First-principles data

CO8Si3 (space group No. 12)
functional: PBE
effective mass of electrons: 1.94 m_e

In3Al4P3As4 (space group R3m), +1.6% biaxial strain in the (0001) plane, other dimensions held
functional: PBEsol
effective mass of electrons: 0.07 m_e

Ba2LaNbO6 (space group No. 12), under biaxial strain of -2.4% in the (010) plane, other dimensions fixed
functional: r²SCAN
effective mass of electrons: 0.80 m_e

ordered Ge1.5Si1.5N4 (space group No. 5), biaxial ε_∥ = +1%, (010) plane
functional: PBE
effective mass of electrons: 0.33 m_e

BeZnS2 (space group R3m)
functional: r²SCAN
effective mass of electrons: 0.40 m_e

ordered Cd0.25Hg0.25Zn0.5S (space group No. 8), biaxial ε_∥ = -3%, (100) plane
functional: TPSS
effective mass of electrons: 0.13 m_e

O4SiZn2 (space group No. 122), [001] axis strained uniaxially by +3.6%
functional: PBEsol
effective mass of electrons: 0.33 m_e

MgCd2ZnS4 (space group P3m1)
functional: revPBE
effective mass of electrons: 0.18 m_e

cubic Ge2In2O7, biaxial ε_∥ = -1%, (001) plane
functional: r²SCAN
effective mass of electrons: 0.23 m_e

ordered In0.5Ga0.5S0.5Se0.5 (space group No. 160), [11-20] axis strained uniaxially by +1.5%
functional: PBE+D3(BJ)
effective mass of electrons: 0.11 m_e

B3Ga2N3P2 (space group No. 8), pressurized to 5 GPa
functional: PBE
effective mass of electrons: 0.41 m_e

Ge4SSe3 (space group Pm), +1% uniaxial strain along [010], other dimensions held
functional: rev-vdW-DF2
effective mass of electrons: 0.26 m_e